{"compound": "In0.5Ga0.5As/Al0.5Ga0.5As0.75Sb0.25 heterostructure, (001) orientation, at the in-plane lattice constant of In0.25Al0.75As", "method": "HSE06 + SOC", "electron barrier from the first layer into the second [eV]": 0.812, "hole barrier from the first layer into the second [eV]": 0.0450, "calculated first layer's gap [eV]": 0.727, "calculated second layer's gap [eV]": 1.58}
{"compound": "orthorhombic BaZnF4(010)/monoclinic ScAl3N4(010) [wurtzite (11-20)] interface", "method": "r2SCAN+rVV10", "work of separation [J/m²]": 0.799, "shortest distance across [Å]": 1.81, "interface dipole [eV]": -0.287}